DFT results

crystal	symmetry	case	functional	remark	result
Pb4CdS3Se2	I4mm	-	HISS	without LO-TO splitting	highest zone-center phonon frequency 237 cm⁻¹
GePb8C	R3m	-	r²SCAN+rVV10	-	formation energy 0.62 eV per atom
hexagonal Hf2MgB6	P6/mmm	-	r²SCAN	-	density 8.418 g/cm³; mean distance to the nearest neighbour 2.035 Å; lattice constant a 5.410 Å; lattice constant c 3.473 Å; mean distance from the Hf site to its 12 nearest neighbours 2.503 Å
Pb2Cd2S3Se	R-3m	-	LDA	-	lowest optical phonon at the zone centre (negative if imaginary) 50.45 cm⁻¹
Ta7WN8	P-3m1	-	optB88-vdW	-	theoretical band gap 0.00 eV
In5P2AsSb2	R3m	-	r²SCAN	-	formation energy -0.27 eV per atom
GaAl3Sb3As	Pmm2	-	HSE06	-	theoretical band gap 1.21 eV
hexagonal CaLiP	P63/mmc	-	MACE-MPA-0 (machine-learned potential)	-	elastic constant C44 34.46 GPa; Poisson's ratio (Hill average) 0.194; longitudinal speed of sound in a polycrystal 6.448 km/s; transverse speed of sound in a polycrystal 3.975 km/s; elastic Debye temperature 486.6 K
tetragonal ZnLiRbSe2	I-4m2	-	TASK	-	mean electron effective mass 0.29 electron masses
rhombohedral Au3Cs3P2	R-3m	+2.25% uniaxial strain parallel to [11-20]	PBEsol	-	theoretical smallest direct gap 1.189 eV
rhombohedral PbB2HfO6	R-3	-	HSE06	without LO-TO splitting	highest zone-center phonon frequency 1268 cm⁻¹
trigonal Al2W3Ti3C4	P3m1	-	PBEsol	-	resistivity at 300 K 67.8 μΩ cm
rhombohedral ordered Si1.5Sn0.5O3	R-3m	-	r²SCAN	-	shear modulus (Hill average) 83.40 GPa; Young's modulus (Hill average) 208.3 GPa; Poisson's ratio (Hill average) 0.249; longitudinal speed of sound in a polycrystal 7.586 km/s; transverse speed of sound in a polycrystal 4.388 km/s
trigonal PbSnGe2	P3m1	-	AM05	doubtful: it includes the strain energy of another functional's geometry	formation energy 0.16 eV per atom
orthorhombic In2CuAg	Amm2	-	HSE06	-	theoretical band gap 0.00 eV
rhombohedral InYCO	R-3m	-	MACE-MPA-0 (machine-learned potential)	-	shear modulus (Hill average) 54.22 GPa; Young's modulus (Hill average) 142.0 GPa; elastic constant C11 213.7 GPa; elastic constant C12 77.48 GPa; elastic constant C13 81.51 GPa; elastic constant C33 209.0 GPa